First-principles data

Within PET-OMAD-S (machine-learned potential), HfZr2CN2 (P3m1) is found to have a B0 of 233 GPa.